DFT results

* CaSn(CO3)2 (P21): r2SCAN+rVV10 E_form -1.94 eV per atom
* BaCo4N2 (P-1, triclinic): r2SCAN (remark: the magnetic order is undecided) site magnetic moment (max.) 1.98 μ_B, μ_0M_s 0.87 T, Fermi-level spin polarization magnitude 35 %, energy change from FM to the most stable non-FM ordering 0.0 meV per magnetic atom
* ZrTiO3 (P21): r2SCAN+U V/N 10.9 Å³/atom
* Sc3V3CH (Cm, monoclinic): r2SCAN (remark: the magnetic order is undecided) site magnetic moment (max.) 1.93 μ_B, μ_0M_s 0.10 T, Fermi-level spin polarization magnitude 45 %
* LaZnSiSb (P-4m2): r2SCAN+rVV10 density 6.21 g/cm^3, decomposition energy (negative if stable) 82 meV atom⁻¹, atomization energy per atom 4.07 eV per atom, DOS(E_F) 0.21 per eV per atom
* Fe2W2O9 (Cmc21, orthorhombic): r2SCAN+U calculated band gap 2.21 eV
* Zn2Al2PN5 (P1, triclinic): r2SCAN+rVV10 E_form -1.05 eV per atom
* WReCo4B2 (Amm2, orthorhombic): r2SCAN V/N 10.0 Å³/atom
* CuNi2PtO5 (C2/m, monoclinic): r2SCAN+U V/N 10.5 Å³/atom
* IrMo3O12 (P1, triclinic): r2SCAN+U site magnetic moment (max.) 0.62 μ_B, μ_0M_s 0.00 T, Fermi-level spin polarization magnitude 0.00 %, energy change from FM to the most stable non-FM ordering -145.8 meV per magnetic atom
* TaCo4Ge4 (P63mc, hexagonal): r2SCAN (remark: the magnetic order is undecided) site magnetic moment (max.) 1.54 μ_B, μ_0M_s 0.17 T, Fermi-level spin polarization magnitude 4 %, energy change from FM to the most stable non-FM ordering 0.0 meV per magnetic atom
* copper antimony ditelluride (R-3m, rhombohedral): HSE06 calculated band gap 0.00 eV
* TaSiN3 (C2/c, monoclinic): r2SCAN net magnetic moment μ 0.00 μB/atom
* ZrMo2O7 (P-1, triclinic): r2SCAN+rVV10 site magnetic moment (max.) 0.56 μ_B, μ_0M_s 0.00 T, Fermi-level spin polarization magnitude 0.00 %, energy change from FM to the most stable non-FM ordering -13 meV per magnetic atom
* Y5Pt2Bi (I4/mcm): r2SCAN G-modulus 24 GPa, elastic modulus 64 GPa
* Cr4Zr3Se12 (P3, trigonal): r2SCAN+rVV10 V/N 22.6 Å³/atom